(010)-oriented Cl2CsFHg surface in P21/m, 11.2 Å slab / sX-LDA / EA: 3.48 eV
NiSc3Zn2 in C2/m, Fe substitutional on Ni (FeNi), sublattice concentration 1/4 / PET-OMat-S (machine-learned potential) / substitutional energy: 0.74 eV